With HSEsol, we obtain for WGe (#198) a DOS near EF (about ±0.2 eV) of 0.454 states/eV per atom.
Calculations on Ba2MgS3 (#71) with GGA-PBEsol yield a Debye temperature (elastic) of 263.4 K.
Calculations on Y4O4IBr3 (#8) with r2SCAN+D3(BJ) yield a mean separation ⟨d⟩ between bromine and its 3 closest neighbors of 2.925 Å and a mean separation ⟨d⟩ between iodine and its 3 closest neighbors of 3.123 Å.
Calculations on HfTaNbC3 (#164) with r2SCAN meta-GGA yield a computed energy gap of 0.00 eV.
Calculations on ScAuO2 (#166) with r2SCAN meta-GGA yield a me* of 0.63 m_e.
Calculations on NbW (#221) with r2SCAN+D3(BJ) yield an E_form of -0.04 eV/atom.
With GGA-PBEsol, we obtain for Pd5SnSi (#123) a DOS near EF (about ±0.2 eV) of 0.140 states/eV per atom.
Calculations on Be2PN3 (Cmc21) (+0.75% uniaxial strain along [001]) with HSE06+BSE yield a refractive index n at 589 nm with electron-hole interaction of 2.184.
Calculations on NbSnS2Se2 (#2) with rVV10 yield a DOS near EF (about ±0.4 eV) of 0.397 states/eV per atom and a highest zone-center phonon frequency of the computed cell of 286.6 cm-1.
With PET-OMat-S (machine-learned potential), we obtain for Si3Ge7 (R3m) a lowest zone-center optical phonon frequency (negative if imaginary) of 47.89 cm-1.
Calculations on LaRh2NiB (P4/mmm) with GGA-PBEsol yield a DOS near EF (about ±0.4 eV) of 0.232 states/eV per atom and a highest zone-center phonon frequency of the computed cell of 618.7 cm-1.
Calculations on Ba3Se2Te (#164) with N12 yield an ε(0) of 14.6.
Calculations on Hf3Ti2SSe9 (#156) with r2SCAN+rVV10 yield an E_form of -1.47 eV/atom.
With HSE06 hybrid DFT, we obtain for CdO2 (#205) (lattice fixed to that of MgO2) a computed lowest direct bandgap of 4.051 eV.
Calculations on Ti3C2N (#139) with HSE06 hybrid DFT yield an elastic stiffness c33 of 594.9 GPa, an elastic stiffness c44 of 230.8 GPa, a Voigt-Reuss-Hill Poisson ratio ν_VRH of 0.187, a vL (polycrystal) of 10.76 km s⁻¹, a polycrystalline shear wave velocity of 6.679 km s⁻¹ and a Debye temperature (elastic) of 1027 K.
Calculations on Ti3NbSi2 (#65) with SevenNet-l3i5 (machine-learned potential) yield an E_form of -0.54 eV/atom.
Calculations on CaPdCuGa2 (I-4m2) with SCAN (remark: doubtful: it includes the strain energy of another functional's geometry) yield an E_form of -0.57 eV/atom.
With HSEsol, we obtain for TiPt4Al3 (#139) a computed energy gap of 0.00 eV.
With r2SCAN meta-GGA, we obtain for Pd5Zn (#65) a volume per atom of 14.6 Å3/atom.
With PET-OMAD-S (machine-learned potential), we obtain for MgAgP (#129) a bulk modulus K of 86 GPa.
With GGA-PBEsol, we obtain for ZrGa (#123) an in-plane ρλ product of 7.699 10⁻¹⁶ Ω m² and a ρλ along the c-axis of 14.56 10⁻¹⁶ Ω m².
Calculations on CuGa3As2Te2 (P-4m2) with HSE06 hybrid DFT yield an a of 4.126 Å, a cell length c of 11.84 Å, a D_calc of 5.585 g/cm3 and an average nearest-neighbour interatomic distance of 2.513 Å.
Calculations on Sr2PdAgN (#123) with r2SCAN meta-GGA yield an E_form of -0.46 eV/atom.
With HSE06 hybrid DFT, we obtain for Cd4SSeTe2 (#160) (-0.5% isotropic strain within the (0001) plane) a computed energy gap of 0.89 eV.